First-principles data

the reaction Al(CH3CH(CH2)CH3)I* → AlI* + CH3CH(CH2)CH3* on Al-terminated Al3Ta(110) was studied in RPBE//rev-vdW-DF2, where its forward activation barrier from the adsorbed reactant equals 0.75 eV.

the gas-phase dissociation HfEtCl3⁻ → HfCl3⁻ + C2H5 was studied in ωB97M-V//ωB97X-D3(BJ) (remark: not checked against measurements), where its dissociation energy at 0 K equals 2.63 eV.

Y-doped tetragonal (P42/nmc) Hf₀.₅Zr₀.₅O₂ with Y on 18.8% of cation sites and compensating vacancies on 4.69% of O sites (stress-free, one quasi-random Hf13Zr13Y6O61 cell) was studied in HSE06 (remark: the same calculation in r2SCAN+rVV10 missed its lab check; the tetragonal cell is distorted, and is tetragonal only on average; nearer to cubic than to tetragonal), where its mean static dielectric constant at fixed strain equals 29.0, its minimum principal static dielectric constant (clamped, constant strain) equals 25.4, its ε2^S (static, ε1^S ≤ ε2^S ≤ ε3^S, principal values) equals 26.1 and its maximum principal value of the clamped static dielectric tensor (constant strain) equals 35.4.

Ge(100)-(2×1) with one Cl on each dimer atom and adsorbed H₂O (coverage 0.78 per nm², intact) was studied in RPA@PBEsol//r2SCAN+rVV10 (remark: not checked against measurements), where its adsorption energy (negative if bound) equals -0.42 eV.